First-principles data

1. ordered Zn0.25Hg0.75Te (R3m), lattice fixed to that of ZnCd3Te4: GGA-PBEsol lowest optical phonon at the zone centre (negative if imaginary) 18.60 cm⁻¹